| compound | system | functional | remark | ΔE$_{seg}$ from a substitutional site in bulk RhAl (negative = attractive) [eV] |
|---|---|---|---|---|
| Cl substituting for Rh at the Σ5 (310)[001] symmetric tilt grain boundary in RhAl with the CsCl structure | replacing the least crowded rhodium atom, one solute atom for every 0.84 nm² | r²SCAN | not checked against measurements; the solute relaxes over 1 Å off that site | -1.75 |